Task: estimate the r²SCAN+rVV10 result for the reaction Y(HCOO)3* → Y vacancy + Y(HCOO)3(g) at a top Y atom (originally bonded to 8 F) on YF3 surface with (010) orientation (1.66 nm² slab cell) (remark: not checked against measurements; a state may be metastable).
Answer: energy required for desorption of the etch product 6.40 eV

Q: What does HSE06-D3(BJ)//r²SCAN+rVV10 give for the reaction La(SCH3)3* → La vacancy + La(SCH3)3(g) at a top La atom (originally bonded to 9 F) on LaF3 surface with (0001) orientation (1.33 nm² slab cell) (remark: not checked against measurements)?
A: The energy required for desorption of the etch product is 6.93 eV.

Q: What does rev-vdW-DF2//r²SCAN+rVV10 give for the reaction Fe(TMEDA)* + 2 Cl* → Fe vacancy + FeCl2(TMEDA)(g) (TMEDA = tetramethylethylenediamine) at a top Fe atom (originally bonded to 5 Cl) on FeCl2(10-14) (1.50 nm² cell) (remark: not checked against measurements; includes a rearrangement of the surface; its electronic state is in doubt; the vacancy's form may be peculiar to r2SCAN+rVV10)?
A: The energy required for desorption of the etch product is 0.78 eV.

Q: What does RPBE//r²SCAN+rVV10 give for the reaction YH* + 2 F* → Y vacancy + YHF2(g) at a top Y atom (originally bonded to 3 O and 3 F) on fluorinated bixbyite Y2O3(111) with 3.1 F/nm² (1.94 nm² slab cell) (remark: not checked against measurements)?
A: The energy required for desorption of the etch product is 6.19 eV.

Q: What does rev-vdW-DF2//r²SCAN+rVV10 give for the reaction MnI* + Cl* → Mn vacancy + MnClI(g) at a top Mn atom (originally bonded to 5 Cl) on MnCl2 surface with (10-14) orientation (1.58 nm² slab cell) (remark: not checked against measurements)?
A: The energy required for desorption of the etch product is 2.31 eV.

Q: What does r²SCAN+rVV10 give for the reaction Al(OiPr)* + 2 F* → Al vacancy + AlF2(OiPr)(g) at a top Al atom (originally bonded to 3 F and 3 O) on fluorinated α-Al2O3(0001) with 10.2 F/nm² (1.37 nm² cell of a rebuilt version of the surface) (remark: not checked against measurements; the surface has many rebuilt forms, and lower ones may exist)?
A: The energy required for desorption of the etch product is 5.94 eV.

Q: What does RPBE//r²SCAN+rVV10 give for the reaction Sn(Me2amd)2* + 2 F* → Sn vacancy + SnF2(Me2amd)2(g) (Me2amd = N,N'-dimethylacetamidinate) at a top Sn atom (originally bonded to 5 O and 1 F) on fluorinated rutile SnO2(110), with 9.3 F per nm² (1.29 nm² cell) (remark: not checked against measurements; a state may be metastable; sensitive to the slab's thickness)?
A: The energy required for desorption of the etch product is -0.66 eV.

Q: What does HSE06-D3(BJ)//r²SCAN+rVV10 give for the reaction Pd(THF)2* + 2 Cl* → Pd vacancy + PdCl2(THF)2(g) at a top Pd atom (originally bonded to 4 Cl) on alpha-PdCl2(110) (1.55 nm² slab cell) (remark: not checked against measurements; a state may be metastable)?
A: The energy required for desorption of the etch product is 3.69 eV.

Task: estimate the HSE06-D3(BJ)//r²SCAN+rVV10 result for the reaction Ti(OiPr)4* + 4 H* (on O) → Ti vacancy holding 4 H + Ti(OiPr)4(g) at a top Ti atom (originally bonded to 5 O) on bare (110) surface of rutile TiO2 (1.15 nm² slab cell) (remark: not checked against measurements; a state may be metastable; crowded by its periodic images; sensitive to the slab's thickness).
Answer: energy required for desorption of the etch product 2.67 eV

Q: What does r²SCAN+rVV10 give for the reaction Zn(OH)* + F* → Zn vacancy + ZnF(OH)(g) at a top Zn atom (originally bonded to 5 F) on ZnF2 surface with (110) orientation (1.65 nm² slab cell) (remark: not checked against measurements)?
A: The energy required for desorption of the etch product is 4.27 eV.

Task: estimate the rev-vdW-DF2//r²SCAN+rVV10 result for the reaction Co(PEt3)2* + 2 Cl* → CoCl2(PEt3)2(g) at the added Co atom (originally bonded to 4 Cl) on CoCl2(10-14) with one added CoCl2 unit (1.49 nm² cell) (remark: not checked against measurements; another spin state is close in energy).
Answer: energy required for desorption of the etch product 1.67 eV

Q: What does RPBE//r²SCAN+rVV10 give for the reaction Ga(NMe2)2* + F* → GaF(NMe2)2(g) at the added Ga atom (originally bonded to 6 F) on GaF3(01-12) slab with one more GaF3 unit (2.01 nm² slab cell) (remark: not checked against measurements; a state may be metastable)?
A: The energy required for desorption of the etch product is 1.34 eV.

Q: What does HSE06-D3(BJ)//r²SCAN+rVV10 give for the reaction Sr(py)2* + 2 F* → Sr vacancy + SrF2(py)2(g) (py = pyridine) at a top Sr atom (originally bonded to 7 F) on SrF2 surface with (111) orientation (1.29 nm² slab cell) (remark: not checked against measurements; a state may be metastable; crowded by its periodic images)?
A: The energy required for desorption of the etch product is 5.90 eV.

Task: estimate the r²SCAN+rVV10 result for the reaction Al(OH)3* → Al(OH)3(g) at the added Al atom (originally bonded to 5 F) on α-AlF3(01-12) with a single AlF3 ad-unit (1.92 nm² slab cell) (remark: not checked against measurements; a state is an ion pair, not a neutral adsorbed molecule).
Answer: energy required for desorption of the etch product 4.65 eV

Task: estimate the ωB97M-V//r²SCAN+rVV10 result for the reaction LaBr* + 2 Cl* → La vacancy + LaCl2Br(g) at a top La atom (originally bonded to 8 Cl) on LaCl3 surface with (10-10) orientation (1.96 nm² slab cell) (remark: not checked against measurements).
Answer: energy required for desorption of the etch product 5.47 eV

Task: estimate the rev-vdW-DF2//r²SCAN+rVV10 result for the reaction Zr(NH3)2* + 4 F* → Zr vacancy + ZrF4(NH3)2(g) at a top Zr atom (originally bonded to 6 F; already out on the surface, 6.4 Å from its lattice site) on fluorinated (-111)-oriented slab of monoclinic ZrO2 with 18.0 × 10¹⁴ fluorine atoms per cm² (1.33 nm² cell of a rebuilt version of the surface) (remark: not checked against measurements; the last uptake includes an O atom's return to its site; the surface has many rebuilt forms, and lower ones may exist; the surface is metastable, as it has a lower form).
Answer: energy required for desorption of the etch product 2.97 eV